At the r²SCAN level, Ti3Cr3SnGeSi (space group P-6) shows a D_calc of 6.12 g cm⁻³, an energy above the lowest-energy combination of other phases of 64 meV per atom, a cohesive energy of the solid of 4.41 eV/atom and a density of states at the Fermi level of 0.43 per eV per atom.
At the r²SCAN level, orthorhombic NNiSr (space group Cmcm) shows a V/N of 18.4 Å^3/atom.
At the r²SCAN level, cubic RhSbSc2 (space group Fm-3m) shows a G-modulus of 7 GPa and an elastic modulus (E) of 22 GPa.
According to r²SCAN, tetragonal Ag2CrNi (space group I4/mmm) has a heat of formation of 0.19 eV/atom.
At the r²SCAN level, tetragonal MnN4PrZn3 (space group I4/m) (remark: 4f moments left out) shows a magnetic moment of 0.44 μB per atom.
At the r²SCAN+U+rVV10 level, tetragonal I6MoV (space group P42/m) shows a D_calc of 4.95 g cm⁻³.
According to r²SCAN+rVV10, CuMn4SbTe3 (space group Cm) has a magnetic moment of 0.00 μB per atom.
At the r²SCAN+rVV10 level, triclinic Ga2S5Si (space group P-1) shows a D_calc of 2.59 g cm⁻³, an energy above the lowest-energy combination of other phases of 51 meV per atom and a cohesive energy of the solid of 4.02 eV/atom.